When RhMo2Nb2Ta [I4mm] is calculated with PBEsol, the calculated VBM–CBM gap is 0.00 eV.
We ran LDA on Zr3SnO8 [P-43m] and found that its lowest optical phonon frequency at Γ (imaginary shown as negative) is 114.7 cm^-1.
When Zn3BeS4 [P-43m] is calculated with r2SCAN, the εs is 8.3.
When half-Heusler BiRhTi is calculated with vdW-DF, the bulk modulus K is 108 GPa.
When Ru3Ti [Pm-3m] is calculated with PBEsol, the bulk modulus K is 276 GPa.
We ran PBEsol on RuNiLaSi2 [I-4m2] (on the lattice of LaNiRuGe2) and found that its calculated VBM–CBM gap is 0.00 eV.
We ran PBEsol on Y4Se5S [P-1] and found that its directionally averaged hole effective mass (harmonic mean) is 0.398 m_0, its GH is 29.06 GPa, its Hill Young's modulus EH is 72.67 GPa, its highest Γ-point phonon frequency of the simulation cell is 260.9 cm^-1, its energy of mixing ΔE_mix (reference states: Y2Se3 and Y2S3, both in space group C2/c) is 8.286 meV/atom and its Voigt-Reuss-Hill Poisson ratio ν_VRH is 0.250.
When fluorine [Fmmm] (at 3 GPa) is calculated with PBEsol+D3 (remark: without LO-TO splitting), the highest phonon wavenumber at q = 0 (without LO–TO splitting) is 989 cm^-1.
When Rb2SCl6 [Fm-3m] (+0.5% uniaxial strain along [111]) is calculated with r2SCAN (remark: without LO-TO splitting), the highest phonon wavenumber at q = 0 (without LO–TO splitting) is 342 cm^-1.
We ran LDA (VWN) on GeSi2C2Sn [I-4m2] and found that its DOS within ~0.2 eV of EF is 0.176 states/eV per atom.
When NiIr [R-3m] is calculated with PBEsol+DMFT, the largest screened d-shell local moment in the paramagnetic phase is 0.169 μ_B, the largest instantaneous d-shell magnetic moment is 1.045 μ_B and the mass enhancement m*/m is 1.372.
When MnHfSc2 [P4/mmm] is calculated with PBEsol, the net spin moment is 0.42 μ_B/atom.
We ran HISS on RuLu2LiO6 [P2_1/c] (-0.8% uniaxial strain along [010]) and found that its calculated VBM–CBM gap is 3.21 eV.
We ran r2SCAN on PdV5 [P4/mmm] and found that its cell volume per atom is 13.5 A^3/atom.
We ran LDA+U on Fe2Sr3O5 [Immm] (at 4 GPa) and found that its net spin moment is 0.79 μ_B/atom.
We ran PBEsol+U on MoMn2O6 [P-31m] and found that its net spin moment is 0.89 μ_B/atom.